DFT results

Sr$_{3}$Pd$_{4}$As$_{4}$ [Immm, #71]
functional: r²SCAN
lowest principal value of ρ$_{e}$-ph at 300 K from r2SCAN with any correction for spin-orbit interaction: 63.03 μΩ-cm

La$_{4}$S$_{3}$ [Cmmm, #65]
functional: r²SCAN
lowest principal value of ρ$_{e}$-ph at 300 K from r2SCAN with any correction for spin-orbit interaction: 32.83 μΩ-cm

Sc$_{2}$AsSe [P6$_{3}$/mmc, #194]
functional: r²SCAN
lowest principal value of ρ$_{e}$-ph at 300 K from r2SCAN with any correction for spin-orbit interaction: 19.99 μΩ-cm

Nb$_{3}$AlC$_{2}$ [P6$_{3}$/mmc, #194]
functional: r²SCAN
lowest principal value of ρ$_{e}$-ph at 300 K from r2SCAN with any correction for spin-orbit interaction: 51.08 μΩ-cm

Tm$_{4}$S$_{3}$ [Cmmm, #65]
functional: r²SCAN
lowest principal value of ρ$_{e}$-ph at 300 K from r2SCAN with any correction for spin-orbit interaction: 38.46 μΩ-cm

Ti2NbAl [Cmcm]
functional: r²SCAN
lowest principal value of ρ$_{e}$-ph at 300 K from r2SCAN with any correction for spin-orbit interaction: 59.14 μΩ-cm

Zr$_{5}$N$_{6}$ [C2/m, #12]
functional: r²SCAN
lowest principal value of ρ$_{e}$-ph at 300 K from r2SCAN with any correction for spin-orbit interaction: 36.93 μΩ-cm

ScTiN2 [R-3m]
functional: r²SCAN
lowest principal value of ρ$_{e}$-ph at 300 K from r2SCAN with any correction for spin-orbit interaction: 14.61 μΩ-cm

NbMo$_{2}$C$_{2}$ [R$\bar{3}$m, #166]
functional: r²SCAN
lowest principal value of ρ$_{e}$-ph at 300 K from r2SCAN with any correction for spin-orbit interaction: 22.62 μΩ-cm

ZrRh2Cu [Fm-3m], spin-orbit: if heavy
functional: r²SCAN
lowest principal value of ρ$_{e}$-ph at 300 K from r2SCAN with any correction for spin-orbit interaction: 36.52 μΩ-cm
resistivity anisotropy ρ$_{max}$/ρ$_{min}$ (r2SCAN, with any spin-orbit correction): 1.00
phonon contribution to the electrical resistivity at 77 K (Ziman formula): 6.97 μΩ-cm
temperature coefficient of the phonon-limited resistivity at 300 K (r2SCAN, with any spin-orbit correction): 0.350 % per K
Drude momentum relaxation time of electrons at 300 K in r2SCAN, with any spin-orbit coupling correction included: 6.9 fs
bare plasma frequency from the r2SCAN functional, after any correction for spin-orbit effects: 4.42 eV

Ti6ON2 [P42/mnm], spin-orbit: if heavy
functional: r²SCAN
lowest principal value of ρ$_{e}$-ph at 300 K from r2SCAN with any correction for spin-orbit interaction: 18.46 μΩ-cm
resistivity anisotropy ρ$_{max}$/ρ$_{min}$ (r2SCAN, with any spin-orbit correction): 3.20
ρ$_{ph}$(77 K) from Ziman's formula (r2SCAN, with any SOC correction): 2.51 μΩ-cm
temperature coefficient of the phonon-limited resistivity at 300 K (r2SCAN, with any spin-orbit correction): 0.443 % per K
Drude momentum relaxation time of electrons at 300 K in r2SCAN, with any spin-orbit coupling correction included: 13.5 fs
bare plasma frequency from the r2SCAN functional, after any correction for spin-orbit effects: 3.26 eV

ScTi$_{2}$Cu$_{4}$ [I4/mmm, #139]
functional: r²SCAN
lowest principal value of ρ$_{e}$-ph at 300 K from r2SCAN with any correction for spin-orbit interaction: 20.16 μΩ-cm

Sc$_{3}$AsS$_{2}$ [P$\bar{3}$m1, #164], spin-orbit: if heavy
functional: r²SCAN
lowest principal value of ρ$_{e}$-ph at 300 K from r2SCAN with any correction for spin-orbit interaction: 27.86 μΩ-cm
resistivity anisotropy ρ$_{max}$/ρ$_{min}$ (r2SCAN, with any spin-orbit correction): 1.08
ρ$_{ph}$(77 K) from Ziman's formula (r2SCAN, with any SOC correction): 3.77 μΩ-cm
temperature coefficient of the phonon-limited resistivity at 300 K (r2SCAN, with any spin-orbit correction): 0.373 % per K
Drude momentum relaxation time of electrons at 300 K in r2SCAN, with any spin-orbit coupling correction included: 6.8 fs
bare plasma frequency from the r2SCAN functional, after any correction for spin-orbit effects: 5.02 eV

Zr3CuC [Cmcm]
functional: r²SCAN
lowest principal value of ρ$_{e}$-ph at 300 K from r2SCAN with any correction for spin-orbit interaction: 37.45 μΩ-cm

Sr$_{2}$ZnAl$_{7}$ [P$\bar{4}$m2, #115]
functional: r²SCAN
lowest principal value of ρ$_{e}$-ph at 300 K from r2SCAN with any correction for spin-orbit interaction: 13.15 μΩ-cm

ScZr2N3 [P-3m1], spin-orbit: if heavy
functional: r²SCAN
lowest principal value of ρ$_{e}$-ph at 300 K from r2SCAN with any correction for spin-orbit interaction: 15.53 μΩ-cm
resistivity anisotropy ρ$_{max}$/ρ$_{min}$ (r2SCAN, with any spin-orbit correction): 1.37
phonon contribution to the electrical resistivity at 77 K (Ziman formula): 1.28 μΩ-cm
temperature coefficient of the phonon-limited resistivity at 300 K (r2SCAN, with any spin-orbit correction): 0.446 % per K
Drude momentum relaxation time of electrons at 300 K in r2SCAN, with any spin-orbit coupling correction included: 6.6 fs
bare plasma frequency from the r2SCAN functional, after any correction for spin-orbit effects: 6.61 eV

Nb$_{3}$S$_{2}$ [I4/mmm, #139]
functional: r²SCAN
lowest principal value of ρ$_{e}$-ph at 300 K from r2SCAN with any correction for spin-orbit interaction: 22.59 μΩ-cm

Heusler ScNi$_{2}$Al
functional: r²SCAN
lowest principal value of ρ$_{e}$-ph at 300 K from r2SCAN with any correction for spin-orbit interaction: 13.32 μΩ-cm

Y$_{2}$AsSe [R$\bar{3}$m, #166], spin-orbit: if heavy
functional: r²SCAN
lowest principal value of ρ$_{e}$-ph at 300 K from r2SCAN with any correction for spin-orbit interaction: 17.46 μΩ-cm
resistivity anisotropy ρ$_{max}$/ρ$_{min}$ (r2SCAN, with any spin-orbit correction): 1.15
ρ$_{ph}$(77 K) from Ziman's formula (r2SCAN, with any SOC correction): 2.82 μΩ-cm
temperature coefficient of the phonon-limited resistivity at 300 K (r2SCAN, with any spin-orbit correction): 0.360 % per K
Drude momentum relaxation time of electrons at 300 K in r2SCAN, with any spin-orbit coupling correction included: 11.5 fs
bare plasma frequency from the r2SCAN functional, after any correction for spin-orbit effects: 4.83 eV

Zr$_{6}$ON$_{2}$ [Pnnm, #58]
functional: r²SCAN
lowest principal value of ρ$_{e}$-ph at 300 K from r2SCAN with any correction for spin-orbit interaction: 115.29 μΩ-cm

Ti$_{3}$RhC$_{2}$ [P6$_{3}$/mmc, #194]
functional: r²SCAN
lowest principal value of ρ$_{e}$-ph at 300 K from r2SCAN with any correction for spin-orbit interaction: 14.19 μΩ-cm

Y$_{4}$Al$_{2}$O [I4/mmm, #139]
functional: r²SCAN
lowest principal value of ρ$_{e}$-ph at 300 K from r2SCAN with any correction for spin-orbit interaction: 85.80 μΩ-cm

PrZnGa$_{3}$ [I4mm, #107]
functional: r²SCAN
lowest principal value of ρ$_{e}$-ph at 300 K from r2SCAN with any correction for spin-orbit interaction: 16.98 μΩ-cm

Ca$_{2}$Zn$_{7}$Ga [P$\bar{4}$m2, #115]
functional: r²SCAN
lowest principal value of ρ$_{e}$-ph at 300 K from r2SCAN with any correction for spin-orbit interaction: 13.86 μΩ-cm

Sc$_{4}$Ni$_{7}$Si$_{6}$ [Im$\bar{3}$m, #229]
functional: r²SCAN
lowest principal value of ρ$_{e}$-ph at 300 K from r2SCAN with any correction for spin-orbit interaction: 108.56 μΩ-cm

Ca$_{3}$Ni$_{3}$Al [Cmcm, #63]
functional: r²SCAN
lowest principal value of ρ$_{e}$-ph at 300 K from r2SCAN with any correction for spin-orbit interaction: 12.48 μΩ-cm

Sc5P2S4 [C2/m], spin-orbit: if heavy
functional: r²SCAN
lowest principal value of ρ$_{e}$-ph at 300 K from r2SCAN with any correction for spin-orbit interaction: 24.95 μΩ-cm
resistivity anisotropy ρ$_{max}$/ρ$_{min}$ (r2SCAN, with any spin-orbit correction): 1.15
ρ$_{ph}$(77 K) from Ziman's formula (r2SCAN, with any SOC correction): 2.23 μΩ-cm
temperature coefficient of the phonon-limited resistivity at 300 K (r2SCAN, with any spin-orbit correction): 0.407 % per K
Drude momentum relaxation time of electrons at 300 K in r2SCAN, with any spin-orbit coupling correction included: 20.3 fs
bare plasma frequency from the r2SCAN functional, after any correction for spin-orbit effects: 3.02 eV

Ca2RuGa3 [P63/mmc]
functional: r²SCAN
lowest principal value of ρ$_{e}$-ph at 300 K from r2SCAN with any correction for spin-orbit interaction: 53.21 μΩ-cm

Sc$_{2}$N [R$\bar{3}$m, #166]
functional: r²SCAN
lowest principal value of ρ$_{e}$-ph at 300 K from r2SCAN with any correction for spin-orbit interaction: 24.07 μΩ-cm

ScPd$_{2}$In$_{4}$ [P4/mmm, #123]
functional: r²SCAN
lowest principal value of ρ$_{e}$-ph at 300 K from r2SCAN with any correction for spin-orbit interaction: 22.04 μΩ-cm

B2 PdBe [Pm-3m]
functional: r²SCAN
lowest principal value of ρ$_{e}$-ph at 300 K from r2SCAN with any correction for spin-orbit interaction: 10.09 μΩ-cm

V$_{5}$SiC$_{2}$ [Immm, #71]
functional: r²SCAN
lowest principal value of ρ$_{e}$-ph at 300 K from r2SCAN with any correction for spin-orbit interaction: 21.35 μΩ-cm